At the WC level, the PbCaBa(101) surface [P4/nmm] (d_slab = 4.4 Å) shows a valence band maximum below the vacuum level of 2.46 eV.

According to vdW-DF2, the ZnTi8(100) surface [I4/mmm] (d_slab = 8.6 Å) has a work function Φ of 3.79 eV.

At the MACE-MPA-0 (machine-learned potential) level, Ni3CuPt3Co [C2] shows an average volume per atom of 13.0 Å³ per atom.

According to r²SCAN+D3(BJ), the Ga6ZnCa2(110) surface [C2/m] (d_slab = 10.1 Å) (remark: doubtful: the cells may differ in a second way, such as a distortion that only some of them made, so their differences needn't come from the stated change) has a work function Φ of 3.23 eV.

According to HSE12, neutral V_As (site 2 of 2) in AlIn3P3As [Cm] (cell size N_atoms = 32) has a calculated largest energy gap near the Fermi level of 0.929 eV and a calculated energy gap between occupied and unoccupied states of 0.000 eV.

At the GGA-PBEsol level, the Zr3HfMg2N6(010) surface [C2/m] (d_slab = 9.5 Å) shows a work function Φ of 2.85 eV.

At the HSE06 hybrid DFT level, a neutral N interstitial in MnIr8 [I4/mmm] (27-atom cell) shows a mean density of states in a window of roughly ±0.4 eV centred on E_F of 0.592 states/eV per atom, a degree of spin polarisation around E_F of 15.92 %, a total spin moment per cell of 2.602 μ_B and a largest local spin magnetic moment μ_spin of 3.843 μ_B.

According to HSE06 hybrid DFT, Ga_Co in CoSn2 (cobalt distannide) [I4/mcm] (substitution level 1/8) (remark: doubtful: it includes the strain energy of another functional's geometry) has a ΔE_sub of 0.31 eV.

According to HSE06 hybrid DFT, Ge2BiSb3Se8 [Pm] (remark: doubtful: it includes the strain energy of another functional's geometry) has an energy relative to the composition-weighted average of GeBi2Se4 and GeSb2Se4 in their R3m forms of -1.187 meV/atom.

According to GGA-PBEsol, Pt_In in face-centered tetragonal indium (substitution level 1/32) (remark: doubtful: the k-mesh, or the interpolation on it, may be too coarse) has a lattice parameter along the a axis of 3.158 Å and a lattice constant c of 5.068 Å.

According to r²SCAN+SOC, neutral Pd_Pt (7-fold site) in PdPt8Ca2Sr [C2/m] (cell size N_atoms = 36) has a mean density of states in a window of roughly ±0.4 eV centred on E_F of 0.591 states/eV per atom.

At the HISS level, Sn_Ga (14-fold site) in Ga2CuRh4Y [P4/mmm] (substitution level 1/8) shows a mean density of states in a window of roughly ±0.4 eV centred on E_F of 0.259 states/eV per atom.

According to r2SCAN meta-GGA, CuAuPd4 [P4/mmm] has a mean density of states in a window of roughly ±0.2 eV centred on E_F of 1.212 states/eV per atom.

According to HSE06 hybrid DFT, the (110) surface of Ta3W5 [P4/mmm] (9.0 Å film) (remark: doubtful: it includes the strain energy of another functional's geometry) has a surface energy per unit area of 3.39 J/m2.

At the GGA-PBEsol level, a (101) slab of AgEuSeF (thickness ≈ 11 Å) shows a lattice parameter along the a axis of 4.062 Å, a cell length b of 9.973 Å, a nearest-neighbor distance averaged over all atoms of 2.545 Å and a height difference Δz between the highest and lowest atoms of 10.81 Å.

According to M06-2X, SnCdPb6S8 [P2/m] has a calculated largest energy gap near the Fermi level of 2.644 eV and a calculated energy gap between occupied and unoccupied states of 2.644 eV.